Computed values

When Cl on O's site in alpha-Al2O3 (R-3c) (charge +1) is calculated with HSE06 hybrid DFT, the on-site force constant of Cl (softest direction) is 9.8 eV/Å², the on-site force constant of Cl (intermediate direction) is 21.7 eV/Å² and the on-site force constant of Cl (stiffest direction) is 29.9 eV/Å². When a Cl_N center in BN (F4̄3m) (defect charge +1, spin magnetic moment 1 μB) is calculated with DFT (PBEsol) (remark: rough, as a distortion around the defect is nearly unstable; rough, as it relaxed to another structure than r2SCAN's; that move may be an artifact of one k-point), the on-site force constant of Cl (softest direction) is 22.7 eV/Å², the on-site force constant of Cl (intermediate direction) is 22.7 eV/Å² and the on-site force constant of Cl (stiffest direction) is 24.8 eV/Å². We ran HSE06 hybrid DFT on Cl on P's site in zinc-blende GaP (F-43m) (charge +2) and found that its on-site force constant of Cl (in any direction) is 2.4 eV/Å². When a Cl_C center in 4H-SiC (4H, hexagonal C site, charge state +3) is calculated with HSE06 hybrid DFT (remark: from a small supercell, whose images affect the defect strongly), the on-site force constant of Cl (softest direction) is 11.0 eV/Å², the on-site force constant of Cl (intermediate direction) is 11.2 eV/Å² and the on-site force constant of Cl (stiffest direction) is 11.2 eV/Å².